| Formula | Space group | Theory | Calculated least direct gap [eV] | Density [g/cm³] | Energy above competing phases [meV/atom] |
|---|---|---|---|---|---|
| In2 P2 Ra1 | P6_3/mmc | hybrid DFT (HSE06) | 0.46 | 5.95 | 24 |